tetragonal Hf2 Ni2 Os3 Ti3 (P4mm) was studied in r²SCAN, where its total magnetic moment per atom equals 0.0 μB per atom. Within r²SCAN, tetragonal Co2 Y1 (I4_1/amd) is found to have a formation energy from the elements of -0.1 eV/atom. Experiment gives Au4Al (P213) a band gap of 0 eV (a metal, no gap). Au4Al (P4/m) was studied in r²SCAN, where its theoretical band gap equals 0.0 eV. Within r2SCAN+rVV10, Rb3Mn2As2Cl (Cmcm) is found to have an atomic volume of 30 A^3/atom. Within GGA-PBE, orthorhombic F7 Gd2 Na1 (Immm) is found to have a formation energy from the elements of -3.7 eV/atom. orthorhombic Mn3 Sn2 (Pnma) was studied in r²SCAN, where its total magnetic moment per atom equals 2.1 μB per atom. Sb2C4O3 (P-3) was studied in HSE, where its theoretical band gap equals 0.0 eV. RbVO3 (P21/m) (no spin) was studied in r²SCAN, where its formation energy from the elements equals -2.5 eV/atom.